isolated Na⁰–Ru⁰ atom pair, lowest electronic state found, classical scattering by the repulsive part of the potential, by centre-of-mass energy by scalar-relativistic ωB97M-V (remark: not checked against measurements) → momentum-transfer cross section at 100 eV 3.39 Å², momentum-transfer cross section at 300 eV 1.96 Å², momentum-transfer cross section at 1000 eV 0.970 Å², momentum-transfer cross section at 3000 eV 0.459 Å²
amorphous ternary oxide containing indium and zinc in a mole ratio of 5 to 1, O atom (bonded to 3 In and 1 Zn; 3.53 Å from the defect) at interstitial H (charge +1; as a hydroxyl; nearest metals Zn at 2.6 Å, In at 2.7 Å, Zn at 2.8 Å, In at 2.9 Å and In at 3.2 Å) by HSE06 on r2SCAN geometries (remark: such values missed their lab check; a learned potential made the glass) → nuclear quadrupole coupling constant C_Q of ¹⁷O 5.31 MHz
Si2N2O (Cmc21), B on Si's site next to interstitial H, charge +1, spin 1/2, about C1 symmetry, nucleus: Si with 1 O at 1.61 Å and 3 N at 1.69 to 1.80 Å, 1.8 Å from the atom with the most spin by HSE06 hybrid DFT (remark: the isotropic part lacks core polarization) → Si-29 contact hyperfine constant 23.9 MHz, axial spin-dipolar term b of the ²⁹Si A-tensor (A∥ = a_iso + 2b) -0.22 MHz
tetragonal GeO2, chlorine atom occupying an oxygen lattice site, in the growth that favours it most, with chemical potentials relative to the elements of -1.37 eV for Cl and -2.73 eV for O by r2SCAN with HSE06 band edges + a hydrogenic model with r2SCAN's band mass (remark: not converged with the cell's size; not checked against measurements) → E_f(q = 0, E_F = E_VBM) 4.69 eV
calcium-doped ZrO2 in the polar Pca2_1 phase, Ca on 3.12% of cation sites with compensating V_O on 1.56% of O sites, (001) film at +1% biaxial strain, one quasi-random Zr31CaO63 cell, uniform polarization reversal with oxygen crossing the cation planes, through Pbcm by r2SCAN+rVV10 → cell volume per cation at the saddle point 33.58 Å^3, theoretical band-gap energy (at the transition state) 3.53 eV
amorphous phase of In-Ga-Zn-O with 1:3:2 cation stoichiometry, O atom (bonded to 1 In, 2 Ga and 1 Zn; 3.57 Å from the defect) at interstitial H (charge -1; as H on metal; nearest metals Zn at 1.6 Å, Ga at 2.2 Å, Zn at 2.7 Å, Ga at 2.9 Å and In at 3.0 Å) by r2SCAN meta-GGA (remark: not checked against measurements; a learned potential made the glass; usually not the lowest form at this charge; without the cell's charged background, about 0.2 eV higher per unit of positive charge; with the core hole its sign may differ) → initial-state O 1s core-level shift (CLS) from the mean O binding energy in the defect-free film -0.28 eV, initial-state contribution to the O 1s binding energy shift, referenced to the same atom with no defect present 0.19 eV
sp²-bonded amorphous BN, one H2 molecule, at one cell's bottleneck, in a ring of 8 B and 8 N atoms, centred 2.03 Å from the nearest atom of the undisturbed glass, closest contact H to B 2.16 Å by r2SCAN+rVV10 (remark: the glass is a bond-switching model; for the intact gas, which may also react with the glass) → hop length d over the migration barrier 5.7 Å, max. net displacement of a matrix atom in the diffusion jump 0.1 Å, migration energy E_m for that individual jump from its shallower side, computed with coarser settings 0.34 eV, single-hop migration barrier from the deeper site (coarser settings) 0.64 eV
methylated amorphous SiO2 (a model of SiOCH), with 2.8 Si-CH3 and 1.4 OH per nm², TiI4 adsorbed, 1.45 nm² cell by transition-state theory on ωB97M-V//r2SCAN+rVV10 (remark: not checked against measurements; one patch of a glass that a learned potential made; the slab may have a lower form) → Arrhenius E_a for molecular desorption at 250 °C 0.57 eV, log10 of the rate coefficient for molecular desorption in s⁻¹ at 150 °C 10.4, log10 of the rate coefficient for molecular desorption in s⁻¹ at 250 °C 11.8, log10 of the rate coefficient for molecular desorption in s⁻¹ at 350 °C 12.6
the gas-phase dissociation Sn(SH)4 → Sn(SH)3 + SH by B2GP-PLYP-D3(BJ)//ωB97X-D3(BJ) (remark: not checked against measurements) → energy required to break the bond at T = 0 K 2.84 eV
CO adsorbed on the Ru(10-15) surface precovered with 14.8 × 10^14 O atoms/cm², 1.35 nm² cell by rev-vdW-DF2 (remark: the search may have missed a lower arrangement of the layer) → shortest adsorbate-to-substrate C–Ru bond distance 1.92 Å, d(C–O) in the adsorbate 1.14 Å
bare Ir(111) slab, C atom (in C2H6N; bonded to 3 H and N; one of 2 alike) of reacted Sn(NMe2)4 (split into C6H18N3Sn (on Ir) and C2H6N (on Ir)), coverage 0.98 per nm² by r2SCAN+rVV10 (remark: other products may be lower) → shortest C-H bond distance 1.09 Å, longest C-H bond distance 1.10 Å, bond length d(C-N) 1.45 Å, z − z(top heavy atom of the adsorbate-free surface) 3.0 Å
the reaction SiI3* → SiI2* + I* on Si-terminated IrSi(011) (axes b < a < c) by RPBE//rev-vdW-DF2 (remark: not checked against measurements) → Δ_rE for separately adsorbed species -0.89 eV